DFT results

Cu4Si (I4/m, #87)
functional: PBEsol
N(E) within ~0.4 eV of EF: 0.259 states/eV per atom

Al4Pd3AgSr2 (P-4m2, #115)
functional: optPBE-vdW
N(E) within ~0.4 eV of EF: 0.522 states/eV per atom

GaAgV (P4/nmm, #129), vanadium-site Cr (Cr_V), 1 out of 8
functional: PBEsol
N(E) within ~0.4 eV of EF: 0.470 states/eV per atom

Hg19Rb5 (I4/m, #87), neutral Rb vacancy (V_Rb) (16-fold site), 24-atom supercell
functional: vdW-DF-C09
N(E) within ~0.4 eV of EF: 0.310 states/eV per atom

PtRh3Ca2 (R-3m, #166), Rh-site Ni (Ni_Rh), 1 out of 12
functional: HSE06
N(E) within ~0.4 eV of EF: 0.470 states/eV per atom

Cu3NiAl4 (P4/mmm)
functional: PBEsol
N(E) within ~0.4 eV of EF: 0.239 states/eV per atom
highest Gamma-point phonon wavenumber of the calculated cell: 352.7 cm⁻¹

BiY6Sb2O6 (Fmmm, #69)
functional: MS0
remark: doubtful
N(E) within ~0.4 eV of EF: 0.139 states/eV per atom

AlTi2N (P6_3/mmc, #194)
functional: BEEF-vdW
N(E) within ~0.4 eV of EF: 0.458 states/eV per atom

U3Si (I4/mcm), Ge substituting for Si, 12.5% Ge
functional: r²SCAN
N(E) within ~0.4 eV of EF: 1.917 states/eV per atom

Si11C3 (Cm)
functional: HSE06
N(E) within ~0.4 eV of EF: 0.072 states/eV per atom

PtLaMg (P31m, #157), neutral C interstitial (C_i), 27-atom supercell
functional: PBEsol
N(E) within ~0.4 eV of EF: 0.655 states/eV per atom

PtMgSi (Pnma, #62)
functional: r²SCAN
N(E) within ~0.4 eV of EF: 0.285 states/eV per atom

Al5Ga3N7As (Cm, #8)
functional: r2SCAN-L
N(E) within ~0.4 eV of EF: 0.029 states/eV per atom

TlTe (C2/c, #15), Tl-site Pb (Pb_Tl), 1 out of 16
functional: HISS
remark: doubtful
N(E) within ~0.4 eV of EF: 0.120 states/eV per atom

Ga2AgPt2 (P4/mbm, #127), neutral antisite Pt on the Ag sublattice (Pt_Ag), 30-atom supercell
functional: PBEsol
N(E) within ~0.4 eV of EF: 0.230 states/eV per atom

calcium-intercalated graphite (CaC6)
functional: HISS
N(E) within ~0.4 eV of EF: 0.157 states/eV per atom

Lu8CNO6 (Fm-3m, #225)
functional: WC
N(E) within ~0.4 eV of EF: 0.271 states/eV per atom

BaW4O12 (Im-3m), N substituting for O, 1 in 24
functional: HSE06
N(E) within ~0.4 eV of EF: 0.121 states/eV per atom

Zr4TaNb4V3N4 (I4mm)
functional: PBEsol
N(E) within ~0.4 eV of EF: 0.785 states/eV per atom
mixing energy relative to ZrTaNbN and ZrNbVN in the P4mm structure: -1.443 meV/atom

Ca2RhN2 (I4/mmm), neutral Ca-on-Rh antisite, 25-atom cell
functional: r2SCAN+SOC
N(E) within ~0.4 eV of EF: 0.574 states/eV per atom

Al4InZn3Sr2 (C222, #21), Zn-site Ga (Ga_Zn) (4-fold site), 1 out of 9
functional: PBEsol
N(E) within ~0.4 eV of EF: 0.320 states/eV per atom

In9Y2La (P4/mmm, #123), In-site Pb (Pb_In) (site 3 of 4), 1 out of 18
functional: LDA
N(E) within ~0.4 eV of EF: 0.459 states/eV per atom

PdSrSb (I4_1md, #109), Sr-site Na (Na_Sr), 1 out of 10
functional: r²SCAN
N(E) within ~0.4 eV of EF: 0.444 states/eV per atom

Nb2WTi2C5 (R3m, #160), neutral Ti vacancy (V_Ti) (site 2 of 2), 40-atom supercell
functional: PBEsol
N(E) within ~0.4 eV of EF: 0.324 states/eV per atom